{"formula": "Pt5NiZn4", "sg": "P4/mmm", "xc": "SCAN", "magnetic moment [μB per atom]": 0.1}
{"formula": "FePd6Mn", "sg": "P4/mmm", "xc": "PBEsol", "magnetic moment [μB per atom]": 1.1}
{"formula": "Sc3Cu4", "sg": "I4/mmm", "xc": "PBEsol", "magnetic moment [μB per atom]": 0.1}
{"formula": "Cs2IrCl2Br4", "sg": "I4/mmm", "xc": "MS-PBEl", "magnetic moment [μB per atom]": 0.1}
{"formula": "InCrFBrCl", "sg": "Pmm2", "case": "spins antiparallel between neighbouring (001) planes", "xc": "HSE06", "magnetic moment [μB per atom]": 0.0}
{"formula": "Ti4Mn3Ru", "sg": "Pmmm", "xc": "r2SCAN", "remark": "doubtful", "magnetic moment [μB per atom]": 0.3}
{"formula": "V2Fe", "sg": "P-3m1", "case": "at the lattice parameters of V2Ru", "xc": "SOGGA11", "magnetic moment [μB per atom]": 0.0}
{"formula": "Zr2CrWTa4C8", "sg": "P-1", "xc": "vdW-DF-C09", "magnetic moment [μB per atom]": 0.1}
{"formula": "Sc3FeO6", "sg": "R-3", "xc": "PBEsol+SOC", "remark": "not the ground state", "magnetic moment [μB per atom]": 0.4}
{"formula": "Fe3PtPdNi7", "sg": "Fmmm", "xc": "PBEsol", "magnetic moment [μB per atom]": 1.2}
{"formula": "CoNi4", "sg": "I4/mmm", "case": "at the lattice parameters of RhNi4", "xc": "LDA", "magnetic moment [μB per atom]": 0.8}
{"formula": "CrCo7", "sg": "P4/mmm", "case": "+3% equibiaxial strain in (001), other strain components zero", "xc": "PBEsol", "remark": "doubtful", "magnetic moment [μB per atom]": 1.0}
{"formula": "scheelite-type samarium orthoarsenate", "xc": "r2SCAN", "magnetic moment [μB per atom]": 0.8}
{"formula": "Nb2MoIr3Co6", "sg": "Pmmm", "case": "-1.2% biaxial strain in the (001) plane", "xc": "PBEsol", "magnetic moment [μB per atom]": 0.0}
{"formula": "CaAg2CuF8", "sg": "I-4", "xc": "r2SCAN", "magnetic moment [μB per atom]": 0.1}
{"formula": "UAs2 (uranium diarsenide)", "sg": "P4/nmm", "xc": "r2SCAN", "magnetic moment [μB per atom]": 0.6}